Task: estimate the r2SCAN result for TiReSe4 (No. 65).
Answer: average volume per atom 22 Å3/atom

Task: estimate the HSE06 result for TiUCsTe5 (No. 51) ((001) biaxial strain, ε = +1.6%).
Answer: theoretical band gap 0.0 eV

Q: What does PBEsol give for Ni2PdPtFe4 (No. 65) (pressure: 10 GPa)?
A: The magnetic moment is 1.6 μB per atom.

Task: estimate the HSE06+BSE result for TiP2O6F2 (No. 147) (pressure: 1.5 GPa).
Answer: ground-state direct-exciton binding energy 1.278 eV, EX (lowest bright state) 3.629 eV and n at 589 nm including e–h interaction 1.942